Calculated properties

r2SCAN predicts that interstitial H in amorphous In-Ga-Zn oxide (In:Ga:Zn = 2:3:1) (mean over sites) (remark: a learned potential made the glass; probably too shallow; leaves out levels buried in the valence band, so may be too shallow) has a filled Kohn-Sham level of H relative to the conduction band minimum (charge -1) of -1.29 eV.
transition-state theory on r2SCAN+rVV10 predicts that the reaction [C2H3O2]* + HfCp2Me2 → Me* + [C2H3O2]Hf(C5H5)2Me (HfCp2Me2 = bis(cyclopentadienyl)dimethylhafnium) at a full inhibitor layer of acetic acid (bound by AcOH + OH* → C2H3O2* + H2O; 3.4 per nm²), less one molecule per cell, on OH-terminated amorphous SiO2 (4.1 OH nm⁻²) (1.45 nm² supercell, gas pressure 10 Pa) (remark: not checked against measurements; from a constrained structure, not a true saddle; one patch of a glass that a learned potential made; the slab has a lower form; the true top may be higher; with estimated vibrations) has a log10 of the prefactor of the reaction from the adsorbed state in s⁻¹ (250 °C) of 12.2 and a log10 of the rate constant of the reaction from the adsorbed state in s⁻¹ (250 °C) of -4.7.
r2SCAN-D4//ωB97X-D3(BJ) predicts that gaseous Pt(OH)⁺ (triplet, cation of: hydroxoplatinum) (remark: the singlet is spin-contaminated, so the true gap is probably about twice this) has an electronic energy of the singlet relative to the triplet of 0.08 eV.
r2SCAN gives an O atom (bonded to 2 Ga and 1 Zn; 2.70 Å from the defect) at interstitial H (charge +1; as a hydroxyl; nearest metals Zn at 2.4 Å, Zn at 2.5 Å, In at 2.7 Å, Ga at 2.7 Å and Zn at 2.8 Å) in a-InGaZnO4 (cooling rate 3 K/ps) (remark: not checked against measurements; a learned potential made the glass; includes a lasting rearrangement of the glass; without the cell's charged background, about 0.2 eV higher per unit of positive charge; with the core hole its sign may differ) an initial-state O 1s binding-energy shift (relative to its element's mean in the defect-free film) of 0.07 eV and an initial-state O 1s binding-energy shift (relative to the same atom without the defect) of 0.03 eV.
r2SCAN-D4/SMD//B3LYP-D4 predicts that H3O⁺-mediated Si–N hydrolysis in the SiN_x cluster model Si(OH)3-NH2 in aqueous acid (4 additional explicit water molecules, 1 M etchant, associative mechanism) (remark: this method missed its lab check) has a Gibbs energy of the reactant complex relative to the separated reactants (25 °C) of -21.0 kJ/mol, a Gibbs energy of the first transition state relative to the separated reactants (Si-O forms, 25 °C) of -6.0 kJ/mol, a Gibbs energy of the first intermediate relative to the separated reactants (adduct, 25 °C) of -25.8 kJ/mol, a Gibbs energy of the second intermediate relative to the separated reactants (adduct, 25 °C) of -16.3 kJ/mol, a Gibbs energy of the third transition state relative to the separated reactants (Si-N breaks, 25 °C) of -1.9 kJ/mol and a Gibbs energy of the product complex relative to the separated reactants (25 °C) of -82.2 kJ/mol.
rev-vdW-DF2//r2SCAN+rVV10 gives the reaction HfCl4 → HfCl3* + Cl* at a full inhibitor layer of (dimethylamino)trimethylsilane (bound by SiMe3(NMe2) → SiC5H14N* + ½ H2; 2.0 per nm²), less one molecule per cell, on clean (110) surface of molybdenum (slab cell with a surface area of 1.54 nm²) (remark: not checked against measurements) a transition-state energy (relative to the separated reactants) of -2.96 eV, an activation barrier (from the adsorbed state) of 0.12 eV, a shift of the transition-state energy by the inhibitor (inhibited less uninhibited surface, each at its best site) of -0.12 eV and a reaction energy (from the separated reactants to the adsorbed products) of -3.05 eV.
transition-state theory on r2SCAN+rVV10 predicts that the reaction [S]* + HfCl4 → Cl* + [S]HfCl3* at a full inhibitor layer of benzenethiol (bound by PhSH → C6H5* + S* + ½ H2; 2.0 per nm²) on clean (110) surface of tungsten (1.48 nm² supercell, gas pressure 10 Pa) (remark: not checked against measurements; the product can fall back, so it assumes a further step that takes 1 s; with estimated vibrations) has a log10 of the net rate per site in s⁻¹, ignoring competing reactions (150 °C) of -0.3, a log10 of the net rate per site in s⁻¹, ignoring competing reactions (250 °C) of -2.3 and a log10 of the net rate per site in s⁻¹, ignoring competing reactions (350 °C) of -4.1.
PBE0-D3(BJ)//ωB97X-D3(BJ) predicts that the SiF2(NH2) + F⁻ channel of DEA to gaseous SiF3(NH2) (remark: not checked against measurements) has a thermochemical threshold energy at 0 K of 3.53 eV.
optB88-vdW//rev-vdW-DF2 predicts that the reaction Rh(acac)3* + H* → Rh(acac)2* + Hacac* on Rh(111) precovered with 5.1 H per nm² (1.57 nm² cell, Hacac: acetylacetone (enol), acac: acetylacetonate) (remark: the same calculation in rev-vdW-DF2 missed its lab check on clean surfaces' barriers; the barrier may be too low, as DFT didn't follow the whole path; DFT didn't follow the whole path) has an activation barrier from the separately adsorbed reactants of 1.41 eV.
transition-state theory on CCSD(T)//PBE0-D3(BJ) predicts that the gas-phase reaction Si(NMe2)3(NiPr2) → Si(NHiPr)(NMe2)3 + propene (remark: not checked against measurements) has a log10 of the high-pressure rate constant in s⁻¹ (200 °C) of -19.5, a log10 of the high-pressure rate constant in s⁻¹ (300 °C) of -13.8 and a log10 of the high-pressure rate constant in s⁻¹ (400 °C) of -9.8.
PBEsol (partly with r2SCAN force constants) + T-matrix and Boltzmann transport gives germanium incorporated on the silicon sublattice in beta-silicon nitride (1e20 neutral defects per cm³ at 300 K, in the relaxation time approximation) (remark: the same calculation in r2SCAN missed its lab check; this method makes the pure crystal's conductivity far too high) a phonon frequency (below which 50% of the heat is carried) of 3.4 THz and a phonon mean free path (below which 50% of the heat is carried) of 290 nm.
r2SCAN gives interstitial Ca in amorphous InGaZnO4 (charge state q = +2, lowest-energy site per supercell, averaged over supercells) (remark: this method missed its lab check; a learned potential made the glass) a distance from Ca to its nearest atom of 2.25 Å.